{"compound": "clean TiN(100)", "system": "surface Ti atom (bonded to 5 N, and to Cl of the adsorbate; 0.1 Å below the adsorbate-free surface's top heavy atom; one of 2 alike) beside intact adsorbed HfCp2Cl2, 0.86 nm⁻² coverage", "method": "r2SCAN ΔSCF on r2SCAN+rVV10 geometries", "remark": "its lab check passed, but had no case like this", "EB(Ti 2p3/2) − EB(substrate Ti 2p3/2) [eV]": 0.16, "initial-state Ti 2p3/2 chemical shift referenced to the substrate signal [eV]": 0.26, "ΔBE_final(Ti 2p3/2) vs. substrate peak [eV]": -0.10}
{"compound": "hydroxylated anatase TiO2(001), with 4.7 terminal OH per nm²", "system": "surface Ti atom (bonded to 6 O; 1.5 Å below the adsorbate-free surface's top heavy atom) beside intact adsorbed Si(nPr)Cl3, coverage 0.78 per nm²", "method": "PBEsol ΔSCF on r2SCAN+rVV10 geometries", "remark": "its lab check passed, but had no case like this; the real surface's full reconstruction is left out; less sure, as electrons probably drifted into a level that the hole pulls down; less sure for a transition metal in a compound", "EB(Ti 2p3/2) − EB(substrate Ti 2p3/2) [eV]": -0.16}